Computed values

According to r2SCAN+rVV10, strontium-doped HfO2 in the polar Pca2_1 phase, Sr on 3.12% of cation sites with compensating V_O on 1.56% of O sites (zero stress, one Hf31SrO63 SQS supercell, best unconstrained minimum-energy path found for switching 32 f.u.) (remark: not checked against measurements) has a ferroelectric switching energy barrier of 56.1 meV per formula unit.
According to r2SCAN meta-GGA, wurtzite AlN with In on 16.7% of the cation sites ((0001) film at +2% biaxial strain, one quasi-random Al40In8N48 cell, uniform polarization reversal through the layered hexagonal structure) (remark: not checked against measurements) has a ferroelectric switching energy barrier of 372.6 meV per formula unit, an E_reversed − E_initial (dopants fixed in place) of 0.1 meV per formula unit and a Psp (half the switching charge along c) of 121.3 μC/cm2.